When antiperovskite Ca3BiN [Pm-3m] (donors: 5, acceptors: 5, bias: 0.3) is calculated with r2SCAN with spin-orbit coupling, the calculated Eg^dir − Eg is 0.00 eV and the n-side electron DOS mass is 0.53 m₀.

When AlSiP [R3m] (plane: (1 0 1), donors: 5, acceptors: 5, bias: 2, permittivity: 27.4) is calculated with HSE06 with spin-orbit coupling, the calculated Eg^dir − Eg is 0.84 eV and the n-side electron DOS mass is 1.63 m₀.

When Sr2SbH [P4/mmm] (donors: 5, acceptors: 5, bias: 0.3, permittivity: 16.5) is calculated with HSE06 with spin-orbit coupling, the calculated Eg^dir − Eg is 0.53 eV and the n-side electron DOS mass is 0.38 m₀.